Computed values

With rev-vdW-DF2, we obtain for orthorhombic tin telluride (SnTe) (#62) a magnetic moment per atom of 0.00 μB/atom. Calculations on spinel cadmium aluminate (#227) with r²SCANh yield a magnetic moment per atom of 0.00 μB/atom. With PBEsol, we obtain for monoclinic MnAsO4·H2O (#15) a magnetic moment per atom of 0.00 μB/atom. With r2SCAN, we obtain for cubic zinc hexafluorozirconate (ZnZrF6) (#225) a magnetic moment per atom of 0.00 μB/atom.